Computed values

Crystal & Space group & Functional & Result \\
\hline
Au4LaCa2Ba & R-3m, no. 166 & r²SCAN & colour parameter L* 79; CIELAB a* 7; CIE 1976 b* coordinate 40; C* value in CIELAB color space 40 \\
Pb3FeLa5 & P63/mcm, no. 193 & r²SCAN & Fe-site Vzz -2.79 ×10²¹ V/m²; asymmetry parameter of the electric field gradient at Fe 0.00; Pb-site Vzz 22.7 ×10²¹ V/m²; asymmetry parameter of the electric field gradient at Pb 0.72 \\
CoIr & C2/m & r²SCAN & DOS(EF) 1.01 per eV per atom \\
CoIr6Zn & C2/m & r²SCAN & magnitude of CQ(Zn) 0.592 MHz; highest ν_NQR(Zn) 0.174 MHz \\
Al3Ga2SrBa2 & P63/mmc, no. 194 & r²SCAN & absorptive part of the interband relative permittivity at 0.5 eV 19; absorptive part of the interband relative permittivity at 0.75 eV 24; absorptive part of the interband relative permittivity at 1 eV 18; absorptive part of the interband relative permittivity at 1.25 eV 20; absorptive part of the interband relative permittivity at 1.5 eV 22; absorptive part of the interband relative permittivity at 2 eV 19 \\
Pa3Li3Se8 & R-3m, no. 166 & r²SCAN+rVV10 & average Bader volume per Li atom 4.1 Å3; average Bader volume per Pa atom 20.8 Å3; average Bader volume per Se atom 38.3 Å3 \\
DyTb2K3O6 & C2/m, no. 12 & r²SCAN shifted to the HSE06 gap & refractive index n for 589 nm light polarised normal to (001) 1.78; a-axis refractive index at 589 nm 1.86; nb(589 nm) 1.86 \\
Bi10Au4Pd & R-3m, no. 166 & r²SCAN+rVV10 & DOS(EF) (with SOC) 0.29 per eV per atom \\
Pd2PuCaP2 & P-3m1, no. 164 & r²SCAN & heat of formation -1.18 eV/atom \\
Sn6Sr2Ba & P6/mmm, no. 191 & r²SCAN & hyperbolic bandwidth 0.00 eV; absorptive part ε2 of the interband dielectric function averaged from 800 to 2500 nm 28 \\
C10H15N3O8 & P1 & r²SCAN+rVV10 & energy spacing of the two uppermost valence bands 0.04 eV \\
GaZnAuMg & R3m, no. 160 & r²SCAN & Fermi-level DOS projected onto Au 5d orbitals (per eV per Au atom) 0.062; Fermi-level DOS projected onto Zn 3d orbitals (per eV per Zn atom) 0.007; Fermi-level DOS projected onto Ga 4s orbitals (per eV per Ga atom) 0.052; Fermi-level DOS projected onto Ga 4p orbitals (per eV per Ga atom) 0.40 \\